Within r2SCAN, CrMnPd4Ga2 (space group No. 123) is found to have a ΔEf of -0.52 eV/atom. C7H10CuN2O6 (space group No. 2) was studied in r2SCAN+rVV10, where its ΔEf equals -0.52 eV/atom. RbInGeTe3 (space group Cmcm) was studied in r2SCAN+rVV10, where its ΔEf equals -0.55 eV/atom. Within r2SCAN+rVV10, ordered AuInSe0.5S1.5 (space group No. 5) is found to have a ΔEf of -0.38 eV/atom. Within r2SCAN, Ba5Pt2GaO11 (space group No. 62) is found to have a ΔEf of -2.15 eV/atom. Within r2SCAN, InSbO4 (space group No. 14) is found to have a ΔEf of -1.71 eV/atom. Within r2SCAN+rVV10, Ag6RhCl12 (space group R-3) is found to have a ΔEf of -0.69 eV/atom. Within r2SCAN, NbCo5Ga4 (space group No. 123) is found to have a ΔEf of -0.18 eV/atom. C10H8F5O4Re (space group P-1) was studied in r2SCAN+rVV10, where its ΔEf equals -0.65 eV/atom. Rh3Sn7 (space group No. 229) was studied in r2SCAN, where its ΔEf equals -0.34 eV/atom. Within r2SCAN+rVV10, Rb6I3BrCl2 (space group No. 12) is found to have a ΔEf of -1.93 eV/atom. NdAl3(BO3)4 (space group C2/c) was studied in r2SCAN, where its ΔEf equals -3.06 eV/atom. half-Heusler TaRhSn was studied in r2SCAN, where its ΔEf equals -0.52 eV/atom. Cr5Se6S2 (space group No. 164) was studied in r2SCAN, where its ΔEf equals -0.81 eV/atom. Within r2SCAN, CaMn3Ge2 (space group No. 194) is found to have a ΔEf of -0.37 eV/atom. C16H13CuIN2P (space group P-1) was studied in r2SCAN+rVV10, where its ΔEf equals 0.01 eV/atom. Rb3HBrCl (space group No. 11) was studied in r2SCAN+rVV10, where its ΔEf equals -1.49 eV/atom. Within r2SCAN+U, NaBa4Mn2O9 (space group P321) is found to have a ΔEf of -2.50 eV/atom. Within r2SCAN, L12 Cu3Al is found to have a ΔEf of -0.19 eV/atom. In experiments on Cu3Al (phase not stated), the formation enthalpy is -16.8 kcal/mol, or -0.182 eV/atom (298 K). CsBiMgTe3 (space group No. 11) was studied in r2SCAN+rVV10, where its ΔEf equals -0.85 eV/atom. Within r2SCAN+rVV10, AgSnBr3 (space group No. 11) is found to have a ΔEf of -0.65 eV/atom. Within r2SCAN, ScZr2Zn (space group Immm) is found to have a ΔEf of -0.13 eV/atom. Pd5Sb (space group No. 12) was studied in r2SCAN, where its ΔEf equals -0.32 eV/atom. ZrAgAl (space group Imma) was studied in r2SCAN, where its ΔEf equals -0.34 eV/atom. Within r2SCAN+rVV10, Ca3Th2HfAs6 (space group C2/m) is found to have a ΔEf of -1.49 eV/atom. Within r2SCAN+rVV10, Rb2LiSbS4 (space group No. 70) is found to have a ΔEf of -1.00 eV/atom. Within r2SCAN+rVV10, Li4AuI5 (space group No. 160) is found to have a ΔEf of -1.05 eV/atom. Within r2SCAN, Sr3RhN3 (space group P63/m) is found to have a ΔEf of -0.61 eV/atom. Co2Ni9Zn (space group P4/mmm) was studied in r2SCAN, where its ΔEf equals -0.04 eV/atom. Within r2SCAN, MgPd4Te (space group Amm2) is found to have a ΔEf of -0.42 eV/atom. Within r2SCAN+rVV10, GdAtCl2 (space group No. 12) is found to have a ΔEf of -2.18 eV/atom. La2Ni4Ge3Sb (space group No. 99) was studied in r2SCAN, where its ΔEf equals -0.70 eV/atom.